Calculated properties

polar orthorhombic (Pca21) ZrO2 with Sr on 3.12% of the cation sites and compensating vacancies on 1.56% of the O sites, (001) film at +3% biaxial strain, one quasi-random Zr31SrO63 cell; r2SCAN+rVV10; CN_eff(Sr): 6.4; mean bond length around Sr: 2.477 angstrom; CN_eff(Zr): 6.3; mean bond length around Zr: 2.151 angstrom; CN_eff(O): 3.2; mean bond length around O: 2.155 angstrom